Computed values

1. Ni6Si2B in P-62m, (10-10) surface, no spin: r²SCAN workfunction 5.02 eV
2. Ruddlesden–Popper Sr4Ru3O10(100) slab in No. 64: r²SCAN workfunction 2.00 eV
3. YTa2C3(01-12) slab in No. 164: r²SCAN workfunction 3.36 eV
4. ScCo4In(100) slab in No. 216: r²SCAN workfunction 3.34 eV
5. Ta2Ru4ZnSn in R-3m, (11-23) surface: r²SCAN workfunction 4.23 eV
6. Hf5Al3N(21-30) slab in No. 193: r²SCAN workfunction 4.19 eV
7. AcTiO3(100) slab in No. 62: r²SCAN workfunction 2.82 eV
8. LiCdIn2 in P4/mmm, (101) surface: r²SCAN workfunction 3.98 eV
9. MgAl3(110) slab in No. 221: r²SCAN workfunction 3.93 eV
10. Ba3Ir(021) slab in No. 63: r²SCAN+rVV10 workfunction 2.42 eV
11. Ra3PbO(01-12) slab in No. 148: r²SCAN workfunction 2.27 eV
12. La3Ni3Si7 in Amm2, (010) surface, no spin: r²SCAN workfunction 3.74 eV